compound  case  theory  remark  result
reaction Ru(C6H6)(tmm)* + O* → Ru(CH2C(CH)CH2)(C6H6)* + OH* on Ru(0001)  tmm: trimethylenemethane  harmonic transition-state theory on r²SCAN+rVV10//rev-vdW-DF2  the same calculation in rev-vdW-DF2 missed its lab check on barriers  log10 of the forward rate constant in s⁻¹ (200 °C, per site at unit coverages) -3.2; log10 of the forward rate constant in s⁻¹ (300 °C, per site at unit coverages) -0.5; log10 of the forward rate constant in s⁻¹ (400 °C, per site at unit coverages) 1.5; log10 of the backward rate constant in s⁻¹ (300 °C, per site at unit coverages) -17.2
reaction Mo(PhEt)2* → Mo(cyclo[C(CHCH3)CHCHCHCHCH])(PhEt)* + H* on Mo(110) precovered with 4.6 CN per nm²  1.75 nm² cell, PhEt: ethylbenzene  harmonic transition-state theory on r²SCAN+rVV10//rev-vdW-DF2  the same calculation in rev-vdW-DF2 missed its lab check on clean surfaces' barriers  log10 of the forward rate constant in s⁻¹ (200 °C) 9.1; log10 of the forward rate constant in s⁻¹ (300 °C) 9.8; log10 of the forward rate constant in s⁻¹ (400 °C) 10.2; log10 of the backward rate constant in s⁻¹ (300 °C, per site at unit coverages) 4.2